First-principles data

According to r2SCAN+rVV10, monoclinic potassium calcium plutonium bromide KCa$_2$PuBr$_8$ (#10) has an atomic volume of 34.3 Å3/atom.
According to DFT-r2SCAN, orthorhombic hafnium indium antimonide Hf$_6$In$_5$Sb (#65) has an electronic density of states at the Fermi level N(E$_F$) of 0.51 per eV per atom.